{"compound": "rhombohedral Zn₂STe(112̄0) surface", "space_group": "R3m", "system": "film 4.0 angstroms in thickness", "method": "HSE06@PBE", "valence band maximum below the vacuum level [eV]": 6.36}
{"compound": "wurtzite GaAs", "space_group": "P63mc", "system": "(10-10) surface, 14.0 Å film", "method": "GGA-PBE", "valence band maximum below the vacuum level [eV]": 4.87, "measured": "GaAs (F-43m): ionisation energy = 5.5 eV (photoemission threshold)"}
{"compound": "orthorhombic PAsO₄", "space_group": "Pnma", "system": "free-standing 2D crystal, layer count 2", "method": "r2SCAN+D3(BJ)", "valence band maximum below the vacuum level [eV]": 9.14}
{"compound": "tetragonal GaInN₂(110) surface", "space_group": "I4̄2d", "system": "film 3.4 angstroms in thickness", "method": "GGA-PBE", "valence band maximum below the vacuum level [eV]": 5.53}
{"compound": "diamond-cubic germanium(001) surface", "space_group": "Fd3̄m", "system": "H-terminated 13.0 Å slab", "method": "GGA-PBE", "valence band maximum below the vacuum level [eV]": 4.64}
{"compound": "Na3SbS4", "space_group": "I-43m", "system": "(001) surface, 10.7 Å film", "method": "HSE06@PBE", "valence band maximum below the vacuum level [eV]": 6.98}
{"compound": "MnBi2S2Te2", "space_group": "R3m", "system": "sheet, 1 layer", "method": "rev-vdW-DF2", "remark": "doubtful", "valence band maximum below the vacuum level [eV]": 4.49}
{"compound": "ferroelectric LN(112̄0) surface", "space_group": "R3c", "system": "film 5.1 angstroms in thickness", "method": "HSE06@PBE", "valence band maximum below the vacuum level [eV]": 7.47}
{"compound": "rock salt scandium mononitride(001) surface", "space_group": "Fm3̄m", "system": "film 4.5 angstroms in thickness", "method": "WC", "valence band maximum below the vacuum level [eV]": 3.34}
{"compound": "antifluorite sodium telluride(311) surface", "system": "film 8.7 angstroms in thickness", "method": "GGA-PBE", "valence band maximum below the vacuum level [eV]": 3.88}
{"compound": "cubic MgO (magnesia)", "space_group": "Fm3̄m", "system": "(001)-oriented surface, film 12.5 angstroms in thickness", "method": "GGA-PBE", "valence band maximum below the vacuum level [eV]": 5.15, "measured": "MgO (Fm-3m): ionisation energy = 9.1 eV (UPS)"}
{"compound": "BaHCl", "system": "(100) film, about 9 Å thick, with Ca for the outermost Ba", "method": "PBE+D3", "valence band maximum below the vacuum level [eV]": 5.99}
{"compound": "Ga₂O₃ (gallia)", "system": "slab model of the (100) surface, film thickness ~12 Å", "method": "HSE06@PBE", "valence band maximum below the vacuum level [eV]": 8.39}
{"compound": "monoclinic SnSi₃(100) surface", "space_group": "P2/m", "system": "H-terminated 17.1 Å slab", "method": "r²SCAN", "valence band maximum below the vacuum level [eV]": 4.46}
{"compound": "TiVO4", "space_group": "Cmmm", "system": "(010) surface, 6.4 Å film", "method": "r²SCAN", "valence band maximum below the vacuum level [eV]": 5.37}
{"compound": "ferruccite (sodium fluoborate)", "system": "(001)-oriented surface, film 10.4 angstroms in thickness", "method": "PBE+D3(BJ)", "valence band maximum below the vacuum level [eV]": 9.21}